Computed values

Calculations on CdZn6Zr2 (P6/mmm) with PET-OMAD-S (machine-learned potential) (remark: without LO-TO splitting) yield a highest zone-center phonon frequency of 220 cm⁻¹. Calculations on BaBr3Cs (I4/mcm) with TPSS yield a volume of 48 Å³ per atom. Calculations on Cd3PbS4 (Cm) (+2% (100) biaxial strain) with DFT (PBEsol) (remark: without LO-TO splitting) yield a highest zone-center phonon frequency of 301 cm⁻¹. Calculations on CdHgTl2Cl2 (P-4m2) with DFT (PBEsol) (remark: doubtful) yield a density of states within about 0.4 eV of the Fermi level of 0.083 states/eV per atom. Calculations on HfSSe (P21/m) with rVV10 yield a lowest optical phonon at the zone centre (negative if imaginary) of 53.33 cm⁻¹. Calculations on Li3PS4 (P-43m) with HSE06 hybrid DFT yield a volume of 27 Å³ per atom. Calculations on CdI6Sn2 (C2/m) (+1% strain along the [100] axis, no transverse cell relaxation) with r²SCAN+rVV10 yield a mean distance to the nearest neighbour of 3.081 Å, a shortest distance from Cd to its first shell of neighbours of 3.007 Å and a longest distance from Cd to its first shell of neighbours of 3.035 Å. With GW (G0W0@HSE06), we obtain for Nb2Os3Sn2 (R3m) a theoretical band gap of 0.3 eV. Calculations on Ga2LiRbS4 (I-4) ((100) biaxial strain, ε_∥ = +3%, ε_⊥ = 0) with r2SCAN meta-GGA (remark: without LO-TO splitting) yield a highest zone-center phonon frequency of 357 cm⁻¹. With GFN1-xTB (tight binding), we obtain for Nb3MoS8 (R3m) (-1.5% biaxial strain in the (0001) plane) (remark: doubtful: it relaxed to a cell whose proportions differ from the given one's by over 8%) a density of states within about 0.4 eV of the Fermi level of 0.800 states/eV per atom, an energy relative to the unstrained cell of 3.896 meV/atom and a mean in-plane stress, positive in tension of -2.674 GPa. Calculations on MgN2Ti3 (P63/mmc) with r²SCAN+D3(BJ) yield a volume of 13 Å³ per atom. With r2SCAN meta-GGA, we obtain for Er2O2S (P-3m1) a largest spin moment on one atom of 2.954 μB. With DFT (PBEsol), we obtain for B3InP2Sb2 (C2) (remark: doubtful: the gap is so narrow that the bands may be crossed or inverted) a theoretical smallest direct gap of 0.022 eV. Calculations on PSiTa (P4/nmm) with rev-vdW-DF2 yield an elastic constant C33 of 413.2 GPa, an elastic constant C44 of 90.05 GPa, a Poisson's ratio (Hill average) of 0.234, a longitudinal speed of sound in a polycrystal of 6.153 km/s, a transverse speed of sound in a polycrystal of 3.627 km/s and an elastic Debye temperature of 482.8 K. With DD-r²SCANH, we obtain for Al2GaN4Sc (R3m) (+2.25% (0001) biaxial strain) a theoretical band gap of 4.2 eV. With PBEsol+DMFT, we obtain for RuPt2Zn (P4/mmm) a theoretical band gap of 0.0 eV. Calculations on HfIrYZn (F-43m) with r2SCAN meta-GGA yield a volume of 19 Å³ per atom. With r2SCAN meta-GGA, we obtain for CuGaO6W2 (R3) a formation energy of -1.6 eV per atom. Calculations on Al5Ru (P4/mmm) with MACE-MPA-0 (machine-learned potential) yield an elastic constant C44 of 30.08 GPa, a Poisson's ratio (Hill average) of 0.338, a longitudinal speed of sound in a polycrystal of 5.965 km/s, a transverse speed of sound in a polycrystal of 2.950 km/s and an elastic Debye temperature of 393.8 K. Calculations on CdHg2Te3 (Cmc21) with DFT-LDA yield a formation energy of -0.2 eV per atom. With r2SCAN meta-GGA, we obtain for Cd5MgTe6 (C222) (remark: without LO-TO splitting) a highest zone-center phonon frequency of 248 cm⁻¹. Calculations on LaO6Ra2Sb (R-3) (keeping the Ra2LaBiO6 lattice) with DFT (PBEsol) yield a mean distance to the nearest neighbour of 2.277 Å and a mean distance from the Sb site to its 6 nearest neighbours of 2.035 Å. Calculations on Cu5PdTi2 (I4/mmm) with r2SCAN meta-GGA yield a formation energy of 0.0 eV per atom. With r2SCAN meta-GGA, we obtain for C6PbSi5 (Pmm2) (remark: doubtful) a mean electron effective mass of 0.39 electron masses.